hexagonal Ru3YSi2 (P6/mmm, hexagonal), under biaxial strain of +2% in the (10-10) plane
functional: optB88-vdW
calculated electronic band gap: 0.00 eV

B1 TaC
functional: HSE06
calculated electronic band gap: 0.00 eV